Crystal	Symmetry	Functional	Density of states within about 0.2 eV of the Fermi level [states/eV per atom]
Hf5CoZn4	P4/mmm	r2SCAN+rVV10	0.442